Calculated properties

niobium iron antimonide half-Heusler was studied in r²SCAN, where its bulk modulus equals 180 GPa.

monoclinic AlAsIn2Sb2 (Pm) was studied in PBEsol+D3(BJ) (remark: doubtful: it includes the strain energy of another functional's geometry), where its energy of formation equals -0.03 eV per atom.

CsBaCrO3 (Cmce) was studied in PBE+U, where its lattice constant a equals 6.047 Å, its lattice constant b equals 12.02 Å and its lattice constant c equals 13.30 Å.

Within PBE+D3(BJ), LiInO2 (R-3m) (-0.75% uniaxial strain along [0001]) is found to have a lowest optical phonon at the zone centre (negative if imaginary) of 138.1 cm⁻¹.

When SiC (P63mc) is measured, the band gap is 2.86 eV (α (mainly 6H), 298 K). 6H-carborundum (P63mc) (started as P63mc (form 2)) was studied in DFT-LDA, where its calculated band gap equals 1.97 eV.

AlB7P8 (Imm2) was studied in PBE+D3(BJ), where its lattice constant a equals 3.274 Å, its lattice constant b equals 27.69 Å, its lattice constant c equals 5.762 Å, its density equals 2.228 g/cm³ and its mean distance to the nearest neighbour equals 1.882 Å.

orthorhombic AsNb2P (Imm2) (+4.5% shear strain between [010] and [100]) was studied in GGA-PBE (remark: doubtful), where its density of states within about 0.2 eV of the Fermi level equals 0.174 states/eV per atom and its mean Fermi velocity equals 3.029 10⁵ m/s.

GePbO2 (P4mm) was studied in rev-vdW-DF2, where its volume equals 16.5 Å³ per atom.

Experimentally, GaSb (zinc blende, F-43m) has a density of 5.6146 g/cm³ (300 K, X-ray density). Within GGA-PBEsol, GaSb (Immm) is found to have a density of 6.993 g/cm³, a mean distance to the nearest neighbour of 2.835 Å, a lattice constant a of 3.165 Å, a lattice constant b of 5.068 Å, a lattice constant c of 5.669 Å and a shortest distance from Ga to another atom of 2.835 Å.

Within PET-OMat-S+D3(BJ) (machine-learned potential), trigonal ClHgNZn (P3m1) (remark: without LO-TO splitting) is found to have a top optical phonon of 558 cm⁻¹.

LaScB6C6 (R3m) was studied in rev-vdW-DF2 (remark: doubtful: it includes the strain energy of another functional's geometry), where its energy of formation equals -0.06 eV per atom.

Within r2SCAN+rVV10, trigonal MoSe3TeTi (P3m1) (on the lattice of WMoSe3Te) is found to have a density of states within about 0.2 eV of the Fermi level of 0.343 states/eV per atom.

Mg3ZnO4 (P3m1) (-1.5% biaxial strain in the (11-20) plane) was studied in rigid-ion Morse (force field), where its energy relative to the unstrained cell equals 1.783 meV/atom and its mean in-plane stress, positive in tension equals -1.482 GPa.

Within GGA-PBEsol, tetragonal O9Pb3Ru2Sn (P4/mmm) (+1.5% biaxial strain in the (110) plane) is found to have a lattice constant a of 3.990 Å, a lattice constant c of 12.12 Å, a density of 9.355 g/cm³, a mean distance to the nearest neighbour of 2.143 Å, a shortest distance from Ru to its first shell of neighbours of 1.956 Å and a longest distance from Ru to its first shell of neighbours of 1.995 Å.

cubic AlBiO3 (at 2.5 GPa) was studied in AM05, where its volume equals 10.4 Å³ per atom.

Within GGA-PBEsol, B2 MoW (Pm-3m) (remark: doubtful: it includes the strain energy of another functional's geometry) is found to have an energy of formation of -0.01 eV per atom.

antiperovskite InLa3O (Pm-3m) was studied in r2SCAN+rVV10, where its bulk modulus equals 73 GPa.

In experiments on ZrO2 (phase not stated), the formation enthalpy is -1090 kJ/mol (298 K). tetragonal zirconium(IV) oxide (P42/nmc) was studied in r²SCAN (remark: doubtful: it includes the strain energy of another functional's geometry), where its energy of formation equals -3.74 eV per atom.

Within GGA-PBE, ErNi9P5 (P63/mmc) is found to have an energy of formation of -0.62 eV per atom.

Within GGA-PBEsol, CoNi3Si2 (P21/m) (+2.4% biaxial strain in the (001) plane) is found to have a volume of 10.8 Å³ per atom.

In experiments on HgI2 (P42/nmc), the band gap is 2.13 eV (tetragonal, 300 K, direct). Within GW (G₀W₀@PBE), red mercury diiodide is found to have a calculated band gap of 2.02 eV.

Within HSE06@PBE, Mg2CdWSe6 (Imm2) is found to have a calculated band gap of 0.95 eV.

Within GGA-PBEsol, trigonal Al2AsP (P3m1) is found to have a static permittivity of 11.1.

Within GGA-PBEsol, SiAs2O7 (P63/m) (on the lattice of SiP2O7) is found to have a calculated band gap of 3.59 eV.